Simulation summary

## reaction Mo(PhMe)2* + O* → Mo(cyclo[C(CH2)CHCHCHCHCH])(PhMe)* + OH* on Mo(110)
rev-vdW-DF2 results
remark: this method puts whole depositions too far uphill
ΔE of reaction with adsorbates at infinite separation: -2.45 eV